* CsRbInAlSe4 (P4/nbm, tetragonal): r2SCAN+rVV10 bulk modulus 26 GPa
* BeSiN2 (Pmc21): r²SCAN bulk modulus 242 GPa
* Cr9Si2O15(CH3)2(BO3) (P-1, triclinic): r2SCAN+U+rVV10 bulk modulus 34 GPa
* Zn2Ti3Se2S6 (P4332, cubic): r2SCAN+rVV10 bulk modulus 64 GPa
* Mg8NbSb3N12 (P2, monoclinic): r²SCAN bulk modulus 172 GPa
* LiAgO (I4/mmm, tetragonal): r²SCAN bulk modulus 73 GPa
* SrCaTe2 (R-3m, rhombohedral): r2SCAN+rVV10 bulk modulus 39 GPa
* Ba2Y2Bi3 (R-3m): r2SCAN+rVV10 bulk modulus 23 GPa
* Ca8La8MnFe8Ta7O48 (P1, triclinic): r2SCAN+U bulk modulus 158 GPa
* Ti19N20 (Cmmm, orthorhombic): r²SCAN bulk modulus 277 GPa
* BaAc6Sb4Te2Se (I4/mmm): PBEsol bulk modulus 53 GPa
* Ru2Ir2Si3P (P21/c, monoclinic): r²SCAN bulk modulus 239 GPa
* Hg3ZnF4 (P21/c): r2SCAN+rVV10 bulk modulus 60 GPa
* Dy2O2I (P-3m1, trigonal): r2SCAN+rVV10 bulk modulus 80 GPa
* ZnScZr2N2 (P63/mmc, hexagonal): r²SCAN bulk modulus 154 GPa
* Mn2FeAl (Pmma): r²SCAN bulk modulus 99 GPa
* Sr3LuHfO5N (Cc): r²SCAN bulk modulus 101 GPa
* PbO2 (Pnma): r²SCAN bulk modulus 41 GPa [expt.: bulk modulus 225 GPa (PbCl2 type)]
* Mo5P6 (P-62m, hexagonal): r²SCAN bulk modulus 181 GPa
* Lu3RhS6 (Fdd2, orthorhombic): r2SCAN+rVV10 bulk modulus 61 GPa
* Ag2CdSiS4 (Pc, monoclinic): r²SCAN bulk modulus 60 GPa
* LaLuB2O6 (P21/c, monoclinic): r²SCAN bulk modulus 166 GPa
* Hf10RuSb5 (I422): r²SCAN bulk modulus 133 GPa
* CoMn2V3O8 (R-3m, rhombohedral): r²SCAN bulk modulus 176 GPa